Computed values

| Crystal | Symmetry | Case | observed | Theory | Remark | Result |
|---|---|---|---|---|---|---|
| Bi2 F2 O1 Sr2 Ti2 | I4/mmm | - | - | r2SCAN | - | formation energy -2.36 eV/atom |
| (001) F4 Mg1 Sr1 surface | Cmcm | half a plane of F termination above SrMgF | - | r2SCAN | - | filled surface states above valence top 0.35 eV; empty surface states below conduction bottom 0.32 eV; tensile surface stress averaged over directions 1.9 N/m |
| (010) H1 O1 Rb1 surface | Cmc2₁ | H termination above O, from the bulk band edges | - | HSE06 | - | electron affinity -0.65 eV |
| sinoite (Si₂ON₂) | - | Au interstitial defect, in the growth that favours it most | - | r²SCAN with HSE06 band edges | further charges may be stable | formation energy with Fermi level in mid gap 4.15 eV |
| aragonite-type PbCO₃ | - | S atom occupying an O lattice site, site 4c at 0.1 0.25 0.59, in the growth that favours it most | - | r²SCAN with HSE06 band edges | further charges may be stable | formation energy with Fermi level in mid gap 0.82 eV |
| Ag2 Cd1 S1 Se3 Sn1 | Cm | F atom occupying a S lattice site, in the growth that favours it most | - | r²SCAN+rVV10 with HSE06 band edges | - | formation energy with Fermi level at valence band top (charge +1) 0.73 eV; formation energy with Fermi level at valence band top (charge -1) 2.09 eV |
| Be1 Te1 | R3̄m | - | Be1 Te1 (F-43m): cohesive energy 661 kJ/mol (heats of formation); Be1 Te1 (zincblende, F-43m): density 5.1 g/cm³ | r²SCAN+rVV10 | - | energy above hull 127 meV/atom; cohesive energy 3.53 eV/atom; density 4.45 g/cm³; formation energy with spin-orbit coupling -0.323 eV/atom |
| (001) Sn1 Ti3 surface | Cmcm | Sn1 Ti3 termination above Sn1 Ti3 | - | r2SCAN | - | moment within spheres of topmost atoms (Ti) 1.04 μB |